First-principles data

interstitial H near the interface of amorphous Al2O3 on β-Ga2O3(-201), 0.0 Å into the β-Ga2O3 from interface 2, bonded to 1 O at charge +1, bonded to 1 Ga at charge -1 by hybrid DFT (HSE06) (remark: one site in one model; one charge is only metastable; the H stays a proton, with its electrons on the stack's own atoms; this method missed its lab check; includes rebonding) -> vertical level above valence band of β-Ga2O3 (charge 0 to +1) 2.96 eV, lattice relaxation energy following the vertical 0 → +1 transition 2.17 eV, offset ΔQ of the potential energy minima in the configuration coordinate diagram, +1/0 5.8 amu^½ Å